amorphous SiO2 with 4.1 OH per nm², reaction O-H* + O-GeH3* → (O)2GeH2* + H2 (later ligand exchange; following O-H* + Ge2H6 → O-GeH3* + GeH4; the grafted Ge is bonded to one O of the surface; GeH3 = germyl), 1.45 nm² cell by transition-state theory on rev-vdW-DF2//r²SCAN+rVV10 (remark: r2SCAN+rVV10 missed its lab check on barriers; may be largely strain; one patch of a glass that a learned potential made) → log k (base 10, s⁻¹), 100 °C -13.1, log k (base 10, s⁻¹), 200 °C -7.9, log k (base 10, s⁻¹), 300 °C -4.5, log k (base 10, s⁻¹), 400 °C -2.1
amorphous Si3N4 with 4.3 × 10¹⁴ F/cm² and 4.3 × 10¹⁴ NH/cm², etch step (*N)3SiF + HF(g) + HF(g) → (*N)2SiF2 + *NH + HF(g) (HF breaking the Si-N back bond, with a second HF as the proton's relay), fourfold-coordinated Si, initially 1.58 Å from F and 1.73/1.77/1.80 Å from its N neighbors, 1.80 Å bond dissociates, 1.16 nm² simulation cell by transition-state theory on RPBE//r²SCAN+rVV10 (remark: r2SCAN+rVV10 missed its lab check on barriers; a lower path may exist; its edge-sharing tetrahedra may be unusually reactive; one patch of a glass that a learned potential made; one site of one small amorphous model; the surface is metastable, as it has a lower form) → log10 k (k in s⁻¹, reaction from the adsorbed state, 25 °C) -17.7, log10 k (k in s⁻¹, reaction from the adsorbed state, 250 °C) -5.3, log10 k (k in s⁻¹, reaction from the adsorbed state, 600 °C) 1.3